First-principles data

DFT (PBE) gives neutral antisite ruthenium on the tungsten sublattice in ordered W0.5Mo0.5Ru3 (Amm2, orthorhombic) (-4.5% biaxial (11-20) strain, 32-atom supercell, elemental reference states) a formation energy E_f of -0.08 eV.
DFT (PBEsol) predicts that a neutral molybdenum vacancy defect in Mo6PtAl (Pm-3, cubic) (32 atoms per supercell, pure elements as reference) has a formation energy E_f of 3.22 eV.
DFT (PBE) gives a neutral O vacancy (next to 2 Mg and 2 Ti) in karrooite (MgTi2O5) (Cmcm) (48-atom cell, from the pure elements) a formation energy E_f of 5.60 eV.
LAK gives a neutral Al vacancy in B2 IrAl (Pm-3m) (32-atom cell, Al-rich) (remark: doubtful: it includes the strain energy of another functional's geometry) a formation energy E_f of 1.60 eV.
SevenNet-0 (machine-learned potential) gives a neutral carbon vacancy defect in HfZr3CN3 (Amm2, orthorhombic) (32 atoms per supercell, pure elements as reference) a formation energy E_f of 1.92 eV.
MACE-MPA-0+D3(BJ) (machine-learned potential) gives a neutral In-on-Ga antisite (next to 1 Ga and 3 Te) in InGa3Te2Se2 (P3m1) (32-atom cell, from the pure elements) a formation energy E_f of 0.30 eV.
PET-MAD-S 1.6 (machine-learned potential) predicts that a neutral carbon vacancy defect in ordered Sn1.5Ge0.5C (I-4m2, tetragonal) (30 atoms per supercell, pure elements as reference) has a formation energy E_f of -0.95 eV.
DFT (PBEsol) gives neutral antisite tantalum on the molybdenum sublattice in TaMoC2 (P-6m2, hexagonal) (36 atoms per supercell, pure elements as reference) a formation energy E_f of 0.13 eV.
BLYP predicts that a neutral aluminum vacancy defect in In2GaAlAs4 (R3m, rhombohedral) (32 atoms per supercell, pure elements as reference) (remark: doubtful: it includes the strain energy of another functional's geometry) has a formation energy E_f of 2.99 eV.
DFT (PBE) gives a neutral oxygen vacancy defect (site 2 of 2) in Sc2GaAlO6 (R3, rhombohedral) (40 atoms per supercell, pure elements as reference) a formation energy E_f of 5.82 eV.
DFT (PBEsol) gives a neutral silver vacancy defect in ReAg2Cl6 (R-3, rhombohedral) (36 atoms per supercell, pure elements as reference) (remark: doubtful: it includes the strain energy of another functional's geometry) a formation energy E_f of 0.17 eV.
PBE+D3(BJ) gives a neutral sulfur vacancy defect in demicheleite-(Cl) (BiSCl) (24 atoms per supercell, pure elements as reference) a formation energy E_f of 1.74 eV.
Tersoff (force field) predicts that neutral interstitial germanium in hexagonal-diamond Ge (P6_3/mmc, hexagonal) (48 atoms per supercell, pure elements as reference) has a formation energy E_f of 3.89 eV.
DFT (r2SCAN) gives a neutral sulfur vacancy defect (site 2 of 2) in Zn6S2Se3Te (Pm, monoclinic) (24 atoms per supercell, pure elements as reference) a formation energy E_f of 4.04 eV.
DFT (PBE) predicts that a neutral Ge vacancy (site 2 of 4) in Ge2Si (P-1) (24-atom cell, Ge-rich) has a formation energy E_f of 2.40 eV.
DFT (PBE) predicts that neutral antisite niobium on the titanium sublattice (site 4 of 4) in Ti2NbAlC2 (P3m1, trigonal) (48 atoms per supercell, pure elements as reference) has a formation energy E_f of 0.44 eV.
PBE+D3(BJ) predicts that neutral antisite selenium on the tungsten sublattice in ordered W0.5Mo0.5Se2 (P-6m2, hexagonal) (24 atoms per supercell, pure elements as reference) has a formation energy E_f of 4.83 eV.
DFT (PBEsol) predicts that a neutral carbon vacancy defect (site 1 of 5) in ordered Ge0.2Si0.8C (P3m1, trigonal) (40 atoms per supercell, pure elements as reference) has a formation energy E_f of 4.03 eV.
DFT (PBE) gives neutral antisite tin on the germanium sublattice (site 3 of 5) in ordered Sn0.375Ge0.625 (P3m1, trigonal) (supercell of 32 atoms, under tin-rich conditions) a formation energy E_f of 0.30 eV.
PET-MAD-S 1.6 (machine-learned potential) gives a neutral Ti vacancy in TiFe (Pm-3m) (32-atom cell, Ti-rich) a formation energy E_f of 4.15 eV.
r²SCAN+D3(BJ) predicts that a neutral sulfur vacancy defect (next to 1 Ge and 2 Si) in SnSiGe2S4Se4 (Pm, monoclinic) (24 atoms per supercell, pure elements as reference) has a formation energy E_f of 1.35 eV.
DFT (PBEsol) gives neutral antisite phosphorus on the boron sublattice in BP (I-4m2, tetragonal) (biaxially strained by +1.5% in the (001) plane, supercell of 32 atoms, boron-rich) (remark: doubtful: it includes the strain energy of another functional's geometry) a formation energy E_f of 3.83 eV.
DFT (PBE) gives a neutral Cr-on-W antisite (next to 4 C and 2 N) in CrW3C2N2 (Fmm2) (under -2.4% of biaxial strain in the (001) plane (on the ordered crystal's own axes), 24-atom cell, from the pure elements) (remark: doubtful: it includes the strain energy of another functional's geometry) a formation energy E_f of -0.23 eV.
DFT (PBEsol) gives neutral antisite gallium on the arsenic sublattice in GaAl2AsSb2 (Cm, monoclinic) (30 atoms per supercell, pure elements as reference) (remark: doubtful) a formation energy E_f of 1.91 eV.
MACE-MPA-0 (machine-learned potential) predicts that a neutral aluminum vacancy defect (14-fold site) in ThFe4Al8 (C2/m, monoclinic) (26 atoms per supercell, pure elements as reference) has a formation energy E_f of 1.92 eV.
PET-OMat-S (machine-learned potential) gives neutral interstitial hydrogen in TiWMoC2 (R3m, rhombohedral) (35 atoms per supercell, pure elements as reference) a formation energy E_f of -0.26 eV.
DFT (r2SCAN) gives neutral interstitial hydrogen in TiSi (Cmmm, orthorhombic) (supercell of 32 atoms, under titanium-rich conditions) (remark: doubtful: it includes the strain energy of another functional's geometry) a formation energy E_f of 0.85 eV.
DFT (LDA) gives a neutral tin vacancy defect in ordered Sn0.5Ge0.5O (P4/nmm, tetragonal) (32 atoms per supercell, pure elements as reference) a formation energy E_f of 2.99 eV.
DFT (PBE) gives a neutral Mo-on-Al antisite (next to 10 Al and 2 Mo) in MoAl5 (R-3c) (48-atom cell, Mo-rich) a formation energy E_f of 0.47 eV.
PET-OMAD-S (machine-learned potential) predicts that neutral interstitial magnesium in ordered Mg0.25Cd0.75S (Amm2, orthorhombic) (32 atoms per supercell, pure elements as reference) has a formation energy E_f of 1.48 eV.
DFT (PBEsol) gives neutral interstitial hydrogen in Hf3Si3N8 (R3, rhombohedral) (28 atoms per supercell, pure elements as reference) a formation energy E_f of 1.18 eV.
DFT (r2SCAN) gives a neutral silicon vacancy defect (site 2 of 2) in ordered Hf0.125Ti0.875Si (Fmmm, orthorhombic) (32 atoms per supercell, pure elements as reference) (remark: doubtful) a formation energy E_f of 1.84 eV.